Calculated properties

orthorhombic CsPbBr$_3$, uniaxially strained by -1.6% along [010] by PBEsol -> energy relative to the unstrained cell 0.557 meV/atom, uniaxial stress, positive in tension -0.301 GPa
trigonal scandium indium nitride Sc$_2$InN$_3$ (space group P$\bar{3}$m1), (0001) biaxial strain, ε = -2.4% by LAK -> energy relative to the unstrained cell 21.55 meV/atom, mean in-plane stress, positive in tension -11.91 GPa